Simulation summary

formula & symmetry & case & expt. & method & theoretical widest band gap in the vicinity of the Fermi level [eV] & theoretical HOMO-LUMO energy gap ΔEHL [eV] \\
\hline
γ-InSe & R3m & Li substituting for In (site 1 of 2), 12.5% Li & undoped InSe (γ, R3m): band gap = 1.26 eV (single crystal, 300 K, direct) & HSEsol & 0.393 & 0.393 \\